{"formula": "ionization of [Hf(C3H2O4)(H2O)6]²⁺ in water to H⁺ and the conjugate base [Hf(C3H2O4)(OH)(H2O)5]⁺", "case": "ligand, in any protonation state: malonate", "xc": "LC-ωPBE-D3(BJ)/SMD//B3LYP-D4 with no outer waters and a literature proton hydration energy", "remark": "the same calculation in ωB97M-V/SMD missed its lab check; the method's mean absolute error on like measurements is 4.1 log units", "negative base-10 logarithm of the acid dissociation constant at 25 °C": 1.2}
{"formula": "free-standing ZrO2 slab (parent phase: monoclinic P21/c, orientation: (-111), cation layers: 6)", "case": "unpassivated, 44 Å² cell containing 2 La_Zr and 1 oxygen vacancy, dopants in the second cation layer from the surface", "xc": "r2SCAN+rVV10", "remark": "not checked against measurements; includes a move of the O vacancy to the surface; the k-mesh can miss a band edge", "vacuum level on the side nearer the dopants minus the valence band edge energy [eV]": 6.82, "EA (far face) [eV]": 2.86, "calculated E_gap (counting any surface states) [eV]": 3.98}
{"formula": "4H-SiC", "sg": "P63mc", "case": "Mg on Si's site next to Mg on Si's site, on the quasi-cubic site of Si and the quasi-cubic site of Si, net spin 2 μB at charge -2 and 1 μB at charge -3", "xc": "DFT-HSE06", "remark": "the spin is unsure; the pair isn't bound at some charges; such barriers missed their lab check, and real ones can be far lower", "Marcus barrier for conduction-band electron capture by the -2 charge state [eV]": 1.63, "Marcus hole-capture barrier, q = -3 [eV]": 1.03}
{"formula": "S3SeZn4", "sg": "P-43m", "case": "substitutional bismuth impurity at the sulfur site (BiS), ordered phase of the alloy", "xc": "DD-RSH-CAM", "remark": "this charge state isn't settled", "r_min(Bi–S), charge state q = +5 [angstrom]": 2.58, "displacement of Bi from the lattice site in charge state +5 [angstrom]": 1.79, "r_min(Bi–Zn), charge state q = +2 [angstrom]": 2.79, "displacement of Bi from the lattice site in charge state +2 [angstrom]": 0.36, "r_min(Bi–Zn), charge state q = +1 [angstrom]": 2.75, "displacement of Bi from the lattice site in charge state +1 [angstrom]": 0.01}
{"formula": "TiO2 in the rutile structure with Ti partially replaced by Ga and W (2 and 1, respectively, in 16 formula units)", "case": "putative ground state (lowest found), stress-free, Fmm2, ideal rutile cell axes a ≤ b, single domain at 0 K, constant-strain (clamped) response", "xc": "r2SCAN+rVV10 with PBEsol's Born charges and ε∞", "remark": "this method missed its lab check; the cell is polar, so this may be a frozen ferroelectric's response; undoped rutile TiO2 comes out much too soft", "effective dielectric constant along the b axis over a ±1 MV/cm field range": 163, "field-induced polarization along b at 1 MV/cm [μC/cm²]": 14.38, "energy storage density at 1 MV/cm along b [J/cm³]": 6.26}
{"formula": "α-quartz GeO2", "case": "hydrogen in an interstitial position (H_i), total magnetic moment 1 μB for q = 0 and 0 μB for q = -1", "xc": "DFT-r2SCAN", "remark": "one charge is never the lowest (negative U); from an extrapolated curve; such values missed their lab check", "energy released on relaxing charge state -1 from the equilibrium geometry of charge state 0 to its own [eV]": 1.48}
{"formula": "triply Si-backbonded Si dangling-bond defect with additional H close to where HfSiO4 meets the (001) face of silicon", "case": "0.6 Å from the bottom HfSiO4/Si(001) interface (interface 2), on the Si side", "xc": "DFT-r2SCAN", "remark": "one site in one model; a lower structure may be missing; the same calculation in HSE06 missed its lab check", "passivation reaction energy referenced to molecular H2 (E_F at Si mid-gap, negative = exothermic) [eV]": -1.13}
{"formula": "CH3NHCH2* on Co/Si-terminated CoSi2(110)", "xc": "rev-vdW-DF2", "remark": "this method missed its lab check", "formation energy referenced to gas-phase CH4, NH3 and H2 [eV]": 0.83}
{"formula": "monoclinic hafnium oxide", "sg": "P2_1/c", "case": "substitutional Tc impurity at the Hf site, charge -1, spin 1, about C1 symmetry, nucleus: O with 1 Tc at 2.00 Å and 2 Hf at 2.04 to 2.07 Å, 2.0 Å from the atom with the most spin", "xc": "r2SCAN on HSE06 geometries", "remark": "in a test radical the isotropic part was over 25% off the all-electron value", "isotropic hyperfine parameter a for ¹⁷O [MHz]": -4.67, "anisotropic part b of the ¹⁷O hyperfine interaction (A∥ = a_iso + 2b) [MHz]": -3.23}
{"formula": "initially bare tetragonal SrTiO3(001), SrO-ended, after replacing 14.9 O per nm² by S", "case": "reaction O(surface) + H2S(g) → S(surface) + H2O(g), 1.21 nm² surface cell", "xc": "r2SCAN+rVV10", "remark": "not checked against measurements; a rebuilt layer, which a real surface needn't reach; the slab may be too thin", "mean ΔE_rxn from zero up to this coverage [eV]": 0.37, "mean ΔE_rxn from 9.9 nm⁻² up to this coverage [eV]": 0.77}
{"formula": "isolated V adatom on F-covered Si(111) (F bound 1:1 to the top-layer Si atoms)", "xc": "r2SCAN+rVV10", "remark": "this method missed its lab check on barriers; may depend on the cell and k-mesh; assumes that the spin changes freely along the path; an idealized termination", "E_a for hopping along the fast-diffusion direction [eV]": 0.148}
{"formula": "wurtzite AlN", "sg": "P63mc", "case": "Ca on Al's site next to a vacancy of Al, net spin 1 μB at charge -1 and 2 μB at charge -2, in a metastable form at charge -2", "xc": "HSE06 + one-dimensional multiphonon theory", "remark": "a lower electronic state was found; the pair isn't bound at some charges; from an extrapolated curve; such values missed their lab check badly, and real capture can be far faster", "direct multiphonon electron capture cross-section at 300 K, charge state -1 [cm²]": 2.8e-16, "direct multiphonon electron capture cross-section at 150 K, charge state -1 [cm²]": 6.8e-17, "direct multiphonon electron capture cross-section at 450 K, charge state -1 [cm²]": 5.1e-16, "electron capture coefficient C_n at 300 K by direct multiphonon capture, initial charge state -1 [cm³/s]": 6e-09, "apparent activation energy for thermally activated electron capture, from σ_n(T) near 300 K, capture at charge -1 [eV]": 0.04}
{"formula": "Ir(100) with adsorbed cyclo-C(CH2CO)CHCHCHCH", "xc": "r2SCAN+rVV10//rev-vdW-DF2", "remark": "the same calculation in rev-vdW-DF2 missed its lab check", "formation energy referenced to gas-phase H2O, CH4 and H2 [eV]": 5.64}
{"formula": "Rh(acetylacetonato)3 on (211)-oriented Rh with predeposited H at an areal density of 10.1 atoms/nm²", "case": "1.78 nm² cell, acac: acetylacetonate", "xc": "RPBE//rev-vdW-DF2", "remark": "the same calculation in rev-vdW-DF2 missed its lab check on clean surfaces", "adsorption energy (negative values indicate binding) [eV]": 0.91, "adsorption energy relative to that on the clean surface (positive = destabilized) [eV]": 0.88}
{"formula": "In_Cu substitutional defect at the Σ5 (310)[001] symmetric tilt GB in CuAl2 (θ)", "case": "one solute per 0.91 nm² of boundary area", "xc": "DFT-PBEsol", "remark": "not checked against measurements", "energy change on moving the solute from a substitutional site in bulk CuAl2 to the most stable segregation site [eV]": -0.20}
{"formula": "amorphous In-Ga-Zn-O (In:Ga:Zn = 2:1:2)", "case": "O atom (neighbours Ga at 1.84 Å (which has 4 O), Zn at 1.92 Å (4 O), Zn at 2.04 Å (4 O), Zn at 2.39 Å (4 O); 2.91 Å from the defect) at an O vacancy holding one H (charge -1; as H on metal; the missing O was bonded to 1 In, 1 Ga and 1 Zn; nearest metals Ga at 1.5 Å, Zn at 1.9 Å, In at 2.0 Å, Zn at 3.4 Å and Zn at 3.7 Å)", "xc": "HSE06 on r2SCAN geometries", "remark": "such values missed their lab check; a learned potential made the glass; it may ionize in a larger cell; metals trap two of the electrons, and in HSE06 such forms are almost never as stable as charge +1", "¹⁷O NMR quadrupolar coupling parameter C_Q [MHz]": -3.73, "quadrupolar asymmetry parameter η_Q": 0.44}
{"formula": "bare TiN (100) substrate", "case": "C atom (in C9H24N3Zr; bonded to 3 H and N; one of 3 alike) of the adsorbed product of the step Zr(NEtMe)4 → Zr(NEtMe)3* + NEtMe*, adsorbed at a surface density of 0.86 × 10¹⁴ per cm²", "xc": "PBEsol ΔSCF on r2SCAN+rVV10 geometries", "remark": "not checked against measurements; the product may have lower forms; the hole is probably overscreened in this small cell", "core-level C 1s binding-energy shift (relative to C bonded to 3 H and N in gaseous Zr(NEtMe)4, a mean over 4 such atoms, after adding the adsorbate-free surface's work function) [eV]": -1.35}
{"formula": "β-Si3N4(0001) with 6.0 NH2 and 6.0 NH per nm²", "case": "reaction N-SiH(NMe2)2* + NH3 + NH3 → N-SiH(NH2)(NMe2)* + HNMe2 + NH3 (co-reactant's ligand exchange; following N-H* + SiH(NMe2)3 → N-SiH(NMe2)2* + HNMe2; the grafted Si is bonded to one NH of the surface), 1.50 nm² cell", "xc": "HSE06-D3(BJ)//r2SCAN+rVV10 with a ωB97M-V cluster correction", "remark": "r2SCAN+rVV10 missed its lab check on barriers", "activation energy E_a measured from the adsorbed state [eV]": 1.72, "transition-state energy relative to the separated reactants [eV]": 1.06, "reverse barrier from the adsorbed products [eV]": 1.49}
{"formula": "gaseous Cr(CO)4(PMe3)⁻", "case": "doublet, anion of: tetracarbonyl(trimethylphosphine)chromium", "xc": "ωB97X-D3(BJ)", "zero point energy (ZPE) [eV]": 4.051}
{"formula": "reaction Ru(acac)2(CO)2* → Ru(acac)2(CO)* + CO* on Al-terminated RuAl(100) precovered with 2.5 CH3 per nm²", "case": "1.61 nm² cell, acac: acetylacetonate", "xc": "harmonic transition-state theory on rev-vdW-DF2", "remark": "this method missed its lab check on clean surfaces' barriers; any barrier to entering the layer is left out; may be too fast, as any rise to the separated fragments isn't counted", "log10 of the reactive sticking probability at 300 °C, assuming no blocking by the layer": 0.0}
{"formula": "amorphous InGaZnO4", "case": "metal with the most spin at an O vacancy holding one H (charge 0; with one electron trapped on metals)", "xc": "LAK on r2SCAN geometries", "remark": "not checked against measurements; a learned potential made the glass; the isotropic part lacks core polarization; such forms are almost never the stable ones; most sites may ionize in a larger cell; some sites aren't minima in HSE06; some sites ionize in HSE06; some sites have a separate and much higher structure than the next lower charge's", "¹¹⁵In A_iso, averaged over the 21 sites where that atom is In [MHz]": 4527, "minimum ¹¹⁵In a_iso across the 21 sites where that metal is indium [MHz]": 1299, "Fermi-contact term of the ¹¹⁵In hyperfine interaction (highest value among 21 sites where that atom is In) [MHz]": 8037, "1σ scatter of the indium-115 isotropic hyperfine interaction over 21 sites where that metal is In [MHz]": 1970, "isotropic ¹¹⁵In hyperfine coupling (mean over the 3 sites where it's bonded to 3 O and 1 H) [MHz]": 4860, "mean isotropic hyperfine coupling constant of ¹¹⁵In over the 10 sites bonded to 4 O [MHz]": 4820}
{"formula": "amorphous InGaO_x (In/Ga = 3/1)", "case": "O atom (neighbours Ga at 1.93 Å (which has 4 O), In at 2.20 Å (5 O), In at 2.37 Å (5 O), In at 2.42 Å (6 O); 3.18 Å from the defect) at an O vacancy (charge 0; the missing O was bonded to 2 In and 2 Ga; nearest metals Ga at 1.7 Å, In at 2.3 Å, Ga at 2.4 Å, In at 2.5 Å and Ga at 3.5 Å)", "xc": "r2SCAN with half a core hole", "remark": "such values missed their lab check; a learned potential made the glass; the structure isn't a minimum in HSE06; it may ionize in a larger cell", "chemical shift of the O K absorption edge onset vs. the same atom with the defect absent [eV]": 0.55, "shift in the center of gravity of the O K-edge absorption relative to the same atom without the defect [eV]": -0.17}
{"formula": "amorphous In-Ga-Zn-O (In:Ga:Zn = 3:1:2)", "case": "O atom (bonded to 2 In and 1 Zn; 3.45 Å from the defect) at an O vacancy with one H 4.0 Å away (charge -1; as H on metal; the missing O was bonded to 2 In and 2 Zn; the metals nearest to the vacant site are In at 1.3 Å, In at 1.7 Å, In at 2.8 Å, Zn at 3.8 Å and Ga at 3.8 Å)", "xc": "DFT-r2SCAN", "remark": "not checked against measurements; a learned potential made the glass; metals trap two of the electrons, and in HSE06 such forms are almost never as stable as charge +1; without the cell's charged background, about 0.2 eV higher per unit of positive charge; with the core hole its sign may differ", "O 1s XPS binding energy shift (initial-state approximation) referenced to the mean of all O sites in the defect-free film [eV]": -0.17, "O 1s binding energy shift in the initial-state approximation, relative to the same atom without the defect [eV]": 0.10}
{"formula": "ferroelectric Pca2_1 Hf0.5Zr0.5O2(001) film sandwiched between O-terminated RuO2(100) electrodes under short-circuit conditions", "case": "10 cation planes thick, ordered alloy, rutile RuO2 strained to fit the film, abrupt single-domain model, polarization counted from cubic fluorite, planes counted from the interface that the polarization points away from", "xc": "r2SCAN+rVV10", "remark": "not checked against measurements", "DOS(E_F) of cation plane 7 [per eV per cation]": 1.2e-05, "DOS(E_F) of cation plane 8 [per eV per cation]": 0.00016, "DOS(E_F) of cation plane 9 [per eV per cation]": 0.0024, "DOS(E_F) of cation plane 10 [per eV per cation]": 0.047}